DFT results

At the HISS level, a neutral tungsten-site vacancy (V_W) (8-fold site) in W6PCl17 (space group Imm2) (24-atom cell) shows a calculated widest band gap in the vicinity of the Fermi level of 0.686 eV, a calculated energy of the lowest unoccupied state relative to the highest occupied state of 0.686 eV, a net magnetic moment of the simulation cell (spin only) of 0.000 Bohr magnetons and a maximum spin magnetic moment on a single atom of 0.690 Bohr magnetons.